Ru(0001) with one hcp-bound O atom per four top-layer Ru atoms (2×2 periodicity), C atom (bonded to H and 2 N; C-N 1.32 to 1.33 Å) of intact adsorbed 1,2,4-triazole, adsorbed at an areal density of 0.99/nm²
functional: r2SCAN ΔSCF on r2SCAN+rVV10 geometries
remark: not checked against measurements
core-level C 1s binding-energy shift (relative to C bonded to H and 2 N in gaseous triazole, 1.32 and 1.34 Å from its heavy neighbours, after adding the adsorbate-free surface's work function): -1.43 eV
initial-state part of the C 1s shift (relative to C bonded to H and 2 N in gaseous triazole, 1.32 and 1.34 Å from its heavy neighbours, after adding the adsorbate-free surface's work function): 1.16 eV
final-state (screening) part of the C 1s shift (relative to C bonded to H and 2 N in gaseous triazole, 1.32 and 1.34 Å from its heavy neighbours, after adding the adsorbate-free surface's work function): -2.59 eV

bare (001) surface of monoclinic HfO2, C atom (bonded to 3 H and C) of intact adsorbed acetic acid, adsorbed at an areal density of 0.95/nm²
functional: PBEsol ΔSCF on r2SCAN+rVV10 geometries
remark: not checked against measurements; the surface is metastable, as it has a lower form; at best metastable, as a reacted form is lower; a bond of the surface opens
C 1s core-level shift with respect to C bound to 3 H and another C in gaseous AcOH: -1.10 eV